Q: What does r2SCAN+SOC give for NbTiC [No. 156] (m/n superlattice, m = 3, n = 3) (remark: doubtful: it includes the strain energy of another functional's geometry)?
A: The enthalpy of formation is -0.67 eV/atom.

Q: What does r2SCAN+SOC give for ditungsten boride (W<sub>2</sub>B) [No. 140]?
A: The enthalpy of formation is -0.26 eV/atom.
Experimentally, it has a formation enthalpy of -65.3 kJ/mol, or -0.226 eV/atom (tetragonal C16 CuAl2-type, 298 K).

Task: estimate the r2SCAN result for BaSr2CaIr4 [Pm] (1 + 1 superlattice).
Answer: enthalpy of formation -0.34 eV/atom

Q: What does optPBE-vdW give for Ru<sub>2</sub>Mn<sub>2</sub>ScLuGe<sub>4</sub> [No. 21] (remark: doubtful: it includes the strain energy of another functional's geometry)?
A: The enthalpy of formation is -0.45 eV/atom.

Task: estimate the PBEsol result for LuGdO<sub>3</sub> [No. 164] (m/n superlattice, m = 2, n = 2).
Answer: enthalpy of formation -3.55 eV/atom

Q: What does PBEsol give for ordered KIn<sub>0.5</sub>Ga<sub>0.5</sub>S<sub>2</sub> [No. 5] (m/n superlattice, m = 1, n = 1)?
A: The enthalpy of formation is -0.93 eV/atom.

Q: What does PBEsol give for V<sub>4</sub>TaZr [No. 51] (m/n superlattice, m = 2, n = 2)?
A: The enthalpy of formation is -0.02 eV/atom.

Task: estimate the r2SCAN result for Zn2HfSnO6 [R3] (1 + 1 superlattice).
Answer: enthalpy of formation -2.37 eV/atom

Task: estimate the PBEsol result for Cu2SiGeAs2Te2 [R3m] (2 + 2 superlattice).
Answer: enthalpy of formation 0.01 eV/atom

Q: What does OFR2 give for Ti2GaZn3 [R-3m] (remark: doubtful: it includes the strain energy of another functional's geometry)?
A: The enthalpy of formation is -0.31 eV/atom.

Q: What does LAK give for Zr<sub>3</sub>ScP<sub>2</sub> [No. 107] (remark: doubtful: it includes the strain energy of another functional's geometry)?
A: The enthalpy of formation is -1.00 eV/atom.

Task: estimate the r2SCAN result for Zn<sub>3</sub>NiCe<sub>2</sub> [No. 25] (remark: doubtful: it includes the strain energy of another functional's geometry).
Answer: enthalpy of formation -0.30 eV/atom